Computed values

Si27C18O45H54 model of porous organosilicate glass (SiCOH) with two methyls for every three silicon atoms, reaction Si-CH3 + NH3 → Si-NH2 + CH4 of one molecule with one Si-CH3 bond, attack at the Si of one SiO3C1 unit, 1.84 Å bond taken as typical, leaving C attached to 3 H and 1 Si at 111°, 111° and 112° to this bond | transition-state theory on r2SCAN+rVV10 (remark: not checked against measurements; the glass is a bond-switching model; no tunnelling or back reaction) | log₁₀(k0/s⁻¹) at 900 °C, with the zero-point term absorbed into the prefactor k0: 11.2
amorphous SiOCN with 11 at.% H (Si40O40N18C10H14 model), reaction Si-O + H2O → Si-OH + H-O of one molecule with one Si-O bond, single representative site, bond length 1.63 Å, bond angle 126° at the leaving O, nearest neighbors 2 O, 1 N and 1 C for the attacked Si and 2 Si for the leaving O | transition-state theory on r2SCAN+rVV10 (remark: not checked against measurements; the glass is a bond-switching model; the attacked bond doesn't fully break; no tunnelling or back reaction) | log₁₀(k0/s⁻¹) at 900 °C, with the zero-point term absorbed into the prefactor k0: 12.3
amorphous SiO2 of low density, reaction Si-O + H2O → Si-OH + H-O of one molecule with one Si-O bond, at one 1.63 Å bond picked as typical, with the attacked Si bonded to 4 O, and the leaving O to 2 Si at an angle of 136° to the bond | transition-state theory on r2SCAN+rVV10 (remark: not checked against measurements; the glass is a bond-switching model; no tunnelling or back reaction) | log₁₀(k0/s⁻¹) at 25 °C, with the zero-point term absorbed into the prefactor k0: 14.1 | log₁₀ k (k in s⁻¹, from the reactant complex, 400 °C): 2.5 | log10(r/s⁻¹) for the per-bond rate r at 400 °C and an equilibrium gas pressure of 1 bar: -5.0 | log₁₀(k0/s⁻¹) at 400 °C, with the zero-point term absorbed into the prefactor k0: 13.2 | log₁₀ k (k in s⁻¹, from the reactant complex, 900 °C): 6.8 | log10(r/s⁻¹) for the per-bond rate r at 900 °C and an equilibrium gas pressure of 1 bar: -0.7
amorphous SiCN:H with a hydrogen content of 39 at.% (simulation cell Si36N22C28H54), reaction Si-C + HCl → Si-Cl + H-C of one molecule with one Si-C bond, attack at the Si of one SiN1C3 unit, 1.87 Å bond taken as typical, leaving C attached to 2 H and 2 Si at 105°, 113° and 117° to this bond | transition-state theory on r2SCAN+rVV10 (remark: not checked against measurements; the glass is a bond-switching model; the highest of 2 saddles; no tunnelling or back reaction) | log₁₀(k0/s⁻¹) at 900 °C, with the zero-point term absorbed into the prefactor k0: 10.7
fluorinated silicate glass (SiOF) containing 7 at.% F (Si36F8O68 cell), reaction Si-F + H2 → Si-H + HF of one molecule with one Si-F bond, at one 1.59 Å bond selected for a low transition-state energy, attacked Si coordinated by F (1.59 Å) and three O (1.61, 1.61 and 1.61 Å), leaving F by 1 Si | transition-state theory on r2SCAN+rVV10 (remark: not checked against measurements; the glass is a bond-switching model; no tunnelling or back reaction) | log₁₀(k0/s⁻¹) at 25 °C, with the zero-point term absorbed into the prefactor k0: 10.2 | log₁₀ k (k in s⁻¹, from the reactant complex, 400 °C): -9.1 | log10(r/s⁻¹) for the per-bond rate r at 400 °C and an equilibrium gas pressure of 1 bar: -12.3 | log₁₀(k0/s⁻¹) at 400 °C, with the zero-point term absorbed into the prefactor k0: 10.3 | log₁₀ k (k in s⁻¹, from the reactant complex, 900 °C): -1.0 | log10(r/s⁻¹) for the per-bond rate r at 900 °C and an equilibrium gas pressure of 1 bar: -4.2
OSG (SiCOH) with one methyl group per Si atom (modeled as Si22C22O33H66), reaction Si-O + H2O → Si-OH + H-O of one molecule with one Si-O bond, representative scissile bond of 1.62 Å, attacked Si center bearing 3 O and 1 C, departing O 2-fold coordinated by Si with a bond angle of 168° | transition-state theory on r2SCAN+rVV10 (remark: not checked against measurements; the glass is a bond-switching model; no tunnelling or back reaction) | log₁₀(k0/s⁻¹) at 900 °C, with the zero-point term absorbed into the prefactor k0: 12.2
amorphous SiC:H dielectric whose H atomic fraction is 42% (represented by Si40C44H60), reaction Si-Si + H2O → Si-OH + H-Si of one molecule with one Si-Si bond, local environment of one typical 2.4 Å bond: 1 H, 1 C and 2 Si around the attacked Si, 3 C and 1 Si around the departing Si, with angles of 89°, 111° and 119° to the bond at the latter | transition-state theory on r2SCAN+rVV10 (remark: not checked against measurements; the glass is a bond-switching model; no tunnelling or back reaction) | log₁₀(k0/s⁻¹) at 25 °C, with the zero-point term absorbed into the prefactor k0: 12.8 | log₁₀ k (k in s⁻¹, from the reactant complex, 400 °C): -12.2 | log10(r/s⁻¹) for the per-bond rate r at 400 °C and an equilibrium gas pressure of 1 bar: -15.5 | log₁₀(k0/s⁻¹) at 400 °C, with the zero-point term absorbed into the prefactor k0: 12.0 | log₁₀ k (k in s⁻¹, from the reactant complex, 900 °C): -2.2 | log10(r/s⁻¹) for the per-bond rate r at 900 °C and an equilibrium gas pressure of 1 bar: -6.8
a-TiO2, reaction Ti-O + NH3 → Ti-NH2 + H-O of one molecule with one Ti-O bond, for one 1.78 Å Ti–O bond chosen for its low-energy transition state, attacked Ti coordinated by 5 O, leaving O by 2 Ti, Ti–O–Ti angle 131° | transition-state theory on r2SCAN+rVV10 (remark: not checked against measurements; a learned potential made the glass; other bonds change too; the attacked bond doesn't fully break; no tunnelling or back reaction) | log₁₀(k0/s⁻¹) at 25 °C, with the zero-point term absorbed into the prefactor k0: 14.8 | log₁₀(k0/s⁻¹) at 400 °C, with the zero-point term absorbed into the prefactor k0: 13.5 | log₁₀(k0/s⁻¹) at 900 °C, with the zero-point term absorbed into the prefactor k0: 13.1